Simulation summary

According to r²SCAN, Zr-site Cu in HfZrO4 (HZO) (P21) (an ordered alloy) has a distance from the Cu atom to its nearest neighbour, O (charge +3) of 1.81 Å, a displacement of the Cu atom from the lattice site (charge +3) of 0.80 Å, a distance from the Cu atom to its nearest neighbour, O (charge +2) of 1.84 Å, a displacement of the Cu atom from the lattice site (charge +2) of 0.54 Å, a distance from the Cu atom to its nearest neighbour, O (charge +1) of 1.93 Å and a displacement of the Cu atom from the lattice site (charge +1) of 0.46 Å.
According to DD-RSH-CAM, Zr-site Cu in ferroelectric orthorhombic zirconia has a distance from the Cu atom to its nearest neighbour, O (charge -2) of 2.00 Å, a displacement of the Cu atom from the lattice site (charge -2) of 0.25 Å, a distance from the Cu atom to its nearest neighbour, O (charge -3) of 2.08 Å and a displacement of the Cu atom from the lattice site (charge -3) of 0.27 Å.